When an O atom (bonded to 2 In and 1 Zn at 2.03 to 2.13 Å) in low-density amorphous InGaZnO4 (4.75 g/cm³) (melt-quench model no. 5, without defects) is calculated with r²SCAN (remark: such values missed their lab check; a learned potential made the glass), the ¹⁷O quadrupole coupling constant (C_Q) is 4.00 MHz and the asymmetry parameter of the nuclear quadrupole interaction is 0.55.